{"compound": "non-crystalline Al2O3 with 7.2 surface OH groups per square nanometer", "system": "reaction [C2H2N3]* + Mo(CO)6 → [C2H2N3]Mo(CO)5* + CO at a full inhibitor layer of 1,2,4-triazole (bound by triazole + OH* → C2H2N3* + H2O; 2.7 per nm²), less one molecule per cell,, cell footprint 1.11 nm²", "method": "r2SCAN+rVV10", "remark": "not checked against measurements; an unconfirmed saddle; one patch of a glass that a learned potential made; the slab has a lower form", "transition-state energy relative to the separated reactants [eV]": 0.79, "surface reaction barrier starting from the adsorbed state [eV]": 1.44}
{"compound": "non-crystalline SiO2 with 4.1 surface OH groups per square nanometer", "system": "reaction MoF6 → MoF5* + F* at a full inhibitor layer of (dimethylamino)trimethylsilane (bound by SiMe3(NMe2) + H* → SiC3H9* + C2H7N; 2.8 per nm²), less one molecule per cell,, cell footprint 1.45 nm²", "method": "rev-vdW-DF2//r2SCAN+rVV10", "remark": "not checked against measurements; an unconfirmed saddle; one patch of a glass that a learned potential made; the slab has a lower form", "transition-state energy relative to the separated reactants [eV]": 0.42, "surface reaction barrier starting from the adsorbed state [eV]": 0.74}
{"compound": "amorphous HfO2 with 6.7 OH per nm²", "system": "reaction O-H* + HfCp(NMe2)3 → O-Hf(C5H5)(NMe2)2* + HNMe2 (HfCp(NMe2)3 = (cyclopentadienyl)tris(dimethylamido)hafnium) at a full inhibitor layer of ethanethiol (bound by EtSH + OH* → C2H5S* + H2O; 3.3 per nm²), less one molecule per cell,, 1.19 nm² cell", "method": "ωB97M-V//r2SCAN+rVV10", "remark": "not checked against measurements; a lower path may exist; one patch of a glass that a learned potential made", "transition-state energy relative to the separated reactants [eV]": 0.02, "surface reaction barrier starting from the adsorbed state [eV]": 1.42, "ΔETS, inhibited minus uninhibited surface, each at its best site [eV]": 1.83}
{"compound": "a-Si3N4 with 4.3 NH2/nm² and 4.3 NH/nm²", "system": "reaction Ru(dmbd)(CO)3 → RuC9H10O3(NH2)* (in which the surface's Si-N bond parts, with what it took from the surface in brackets; Ru(dmbd)(CO)3 = tricarbonyl(2,3-dimethylbutadiene)ruthenium) at a full inhibitor layer of acetic acid (bound by AcOH + NH2* → C2H3O2* + NH3; 4.3 per nm²), cell footprint 1.16 nm²", "method": "r2SCAN+rVV10", "remark": "not checked against measurements; its edge-sharing tetrahedra may be unusually reactive; one patch of a glass that a learned potential made; the slab has a lower form", "transition-state energy relative to the separated reactants [eV]": 0.95, "surface reaction barrier starting from the adsorbed state [eV]": 1.68, "ΔETS, inhibited minus uninhibited surface, each at its best site [eV]": -0.05, "reaction energy with the products still adsorbed, referenced to the separated reactants [eV]": -0.61}
{"compound": "clean (110) surface of molybdenum", "system": "reaction MoOCl4 → MoOCl3* + Cl* at a full inhibitor layer of aniline (bound by aniline → C6H6N* + ½ H2; 2.6 per nm²), less one molecule per cell,, cell footprint 1.54 nm²", "method": "r2SCAN+rVV10", "remark": "not checked against measurements", "transition-state energy relative to the separated reactants [eV]": -5.98, "surface reaction barrier starting from the adsorbed state [eV]": 0.18, "reaction energy with the products still adsorbed, referenced to the separated reactants [eV]": -6.47}
{"compound": "clean (111) surface of copper", "system": "reaction SiH2I2 → SiHI2* + H* at a full inhibitor layer of butanethiol (bound by BuSH → C4H9S* + ½ H2; 6.1 per nm²), cell footprint 1.48 nm²", "method": "optB88-vdW//r2SCAN+rVV10", "remark": "not checked against measurements; a higher saddle may lie on the way; an unconfirmed saddle; other bonds change too; the inhibitors move aside, over an unknown barrier", "transition-state energy relative to the separated reactants [eV]": 2.33, "surface reaction barrier starting from the adsorbed state [eV]": 2.76, "ΔETS, inhibited minus uninhibited surface, each at its best site [eV]": 2.97}
{"compound": "hydroxylated monoclinic ZrO2(-111), with 4.5 bridging OH per nm²", "system": "reaction [C2H3O2]* + MoCl5 → Cl* + [C2H3O2]MoCl4* at a full inhibitor layer of acetic acid (bound by AcOH + OH* → C2H3O2* + H2O; 4.5 per nm²), less one molecule per cell,, 1.33 nm² cell", "method": "HSE06-D3(BJ)//r2SCAN+rVV10", "remark": "not checked against measurements; from a constrained structure, not a true saddle; the true top may be higher", "transition-state energy relative to the separated reactants [eV]": -1.15}
{"compound": "native oxide of tungsten, modeled as amorphous WO3 with 4.1 OH per nm²", "system": "reaction O-H* + MoCl5 → O-MoCl4* + HCl at a full inhibitor layer of bis(dimethylamino)dimethylsilane (bound by SiMe2(NMe2)2 + 2 H* → SiC4H13N* + C2H7N; 2.0 per nm²), less one molecule per cell,, cell footprint 1.46 nm²", "method": "rev-vdW-DF2//r2SCAN+rVV10", "remark": "not checked against measurements; a structure isn't fully relaxed; from a constrained structure, not a true saddle; one patch of a glass that a learned potential made", "transition-state energy relative to the separated reactants [eV]": -1.21, "surface reaction barrier starting from the adsorbed state [eV]": 0.38, "ΔETS, inhibited minus uninhibited surface, each at its best site [eV]": -1.11}
{"compound": "porous organosilicate glass (SiCOH) with two methyl groups to three Si (modelled as Si27C18O45H54)", "system": "reaction Si-O + H2O → Si-OH + H-O of one molecule with one Si-O bond, mean over 3 typical bonds", "method": "r2SCAN+rVV10", "remark": "barely checked against measurements; the glass is a bond-switching model; probably about 0.2 eV too low, to judge by coupled cluster on molecules", "energy of the transition state with respect to the separated reactants (free molecule and glass) [eV]": 1.33, "barrier to reaction from the molecule's energetically most favourable state beside the bond [eV]": 1.71}
{"compound": "clean (0001) surface of ruthenium", "system": "reaction RuO4 → RuO3* + O* at a full inhibitor layer of methanethiol (bound by MeSH → CH3S* + ½ H2; 6.3 per nm²), less one molecule per cell,, cell footprint 1.57 nm²", "method": "optB88-vdW//r2SCAN+rVV10", "remark": "not checked against measurements; from a constrained structure, not a true saddle; the inhibitors move aside, over an unknown barrier", "transition-state energy relative to the separated reactants [eV]": -3.26, "ΔETS, inhibited minus uninhibited surface, each at its best site [eV]": 1.30}
{"compound": "clean (110) surface of tungsten", "system": "reaction Hf(NMe2)4 → C8H23HfN4* + H* (by C-H scission; Hf(NMe2)4 = tetrakis(dimethylamido)hafnium) at a full inhibitor layer of 1,3-diisopropylimidazol-2-ylidene (bound by IiPr → C9H15N2* + ½ H2; 1.3 per nm²), cell footprint 1.48 nm²", "method": "rev-vdW-DF2//r2SCAN+rVV10", "remark": "not checked against measurements", "transition-state energy relative to the separated reactants [eV]": -0.26, "surface reaction barrier starting from the adsorbed state [eV]": 0.67, "ΔETS, inhibited minus uninhibited surface, each at its best site [eV]": 2.78, "reaction energy with the products still adsorbed, referenced to the separated reactants [eV]": -1.39}
{"compound": "amorphous SiCN:H dielectric whose H atomic fraction is 39% (represented by Si36N22C28H54)", "system": "reaction Si-CH3 + H2S → Si-SH + CH4 of one molecule with one Si-CH3 bond, one bond chosen as representative, 1.86 Å long, coordination 2 N + 2 C at the attacked Si and 3 H + 1 Si at the leaving C, angles to the bond at that C 110°, 111°, 112°", "method": "rev-vdW-DF2 on r2SCAN+rVV10 geometries", "remark": "barely checked against measurements; the glass is a bond-switching model; probably about 0.2 eV too low, to judge by coupled cluster on molecules", "energy of the transition state with respect to the separated reactants (free molecule and glass) [eV]": 2.02, "barrier to reaction from the molecule's energetically most favourable state beside the bond [eV]": 2.20}
{"compound": "amorphous SiCN:H dielectric whose H atomic fraction is 21% (represented by Si46N32C26H28)", "system": "reaction Si-H + NH3 → Si-NH2 + H2 of one molecule with one Si-H bond, one representative site: d(Si–H) = 1.47 Å, attacked Si neighbors 1 H + 2 N + 1 C, leaving H neighbors 1 Si", "method": "r2SCAN+rVV10", "remark": "barely checked against measurements; the glass is a bond-switching model; other bonds change too; this glass's gap and easiest reactions may be those of defects; probably about 0.2 eV too low, to judge by coupled cluster on molecules; the highest of 2 saddles", "energy of the transition state with respect to the separated reactants (free molecule and glass) [eV]": 2.08, "barrier to reaction from the molecule's energetically most favourable state beside the bond [eV]": 1.77}
{"compound": "clean TiN (100) facet", "system": "reaction C5H13O2Si* + H2 → C5H14O2Si + H* at a full inhibitor layer of trimethoxy(propyl)silane (bound by Si(nPr)(OMe)3 → SiC5H13O2* + CH3O*; 1.7 per nm²), cell footprint 1.78 nm²", "method": "r2SCAN+rVV10", "remark": "this method missed its lab check on layers' densities and losses; a higher saddle may lie on the way", "transition-state energy relative to the separated reactants [eV]": 1.68}
{"compound": "vitreous AlN", "system": "reaction Al-N + H2 → Al-H + H-N of one molecule with one Al-N bond, one representative bond of length 1.97 Å between the attacked Al (bound to 4 N) and the departing N (bound to 4 Al, at 89°, 107° and 112° to the bond)", "method": "r2SCAN on r2SCAN+rVV10 geometries", "remark": "barely checked against measurements; a learned potential made the glass; other bonds change too; probably about 0.2 eV too low, to judge by coupled cluster on molecules; the search is unsure in glasses with a metal; leaves out any barrier to the bond's final parting", "energy of the transition state with respect to the separated reactants (free molecule and glass) [eV]": 2.57, "barrier to reaction from the molecule's energetically most favourable state beside the bond [eV]": 1.18}
{"compound": "vitreous Zn2SiO4", "system": "reaction Zn-O + H2O → Zn-OH + H-O of one molecule with one Zn-O bond, one Zn–O bond (1.93 Å, chosen for a low saddle-point energy), Zn under attack 4-fold coordinated by O, leaving O shared by 1 Si and 2 Zn at 107° and 117° to the bond", "method": "rev-vdW-DF2 on r2SCAN+rVV10 geometries", "remark": "barely checked against measurements; a learned potential made the glass; other bonds change too; probably about 0.2 eV too low, to judge by coupled cluster on molecules; the search is unsure in glasses with a metal; the attacked bond doesn't fully break", "energy of the transition state with respect to the separated reactants (free molecule and glass) [eV]": -0.53}
{"compound": "amorphous fluorinated silicon oxide (SiOF) with 7 at.% fluorine (simulation cell Si36F8O68)", "system": "reaction Si-O + HF → Si-F + H-O of one molecule with one Si-O bond, one representative site, d(Si–O) = 1.62 Å, ∠Si–O–Si = 150°, attacked Si bound to 4 O, leaving O to 2 Si", "method": "r2SCAN+rVV10", "remark": "barely checked against measurements; the glass is a bond-switching model; probably about 0.2 eV too low, to judge by coupled cluster on molecules", "energy of the transition state with respect to the separated reactants (free molecule and glass) [eV]": 0.98, "barrier to reaction from the molecule's energetically most favourable state beside the bond [eV]": 1.35}
{"compound": "otherwise H-covered 4H-SiC(000-1)", "system": "reaction SiH2(g) + CH3* → CH2(SiH3)* (insertion in a surface bond) at a surface C atom, a neighbouring C bears H, 0.98 nm² cell", "method": "r2SCAN+rVV10", "remark": "not checked against measurements; a structure isn't fully relaxed", "transition-state energy relative to the separated reactants [eV]": 0.21}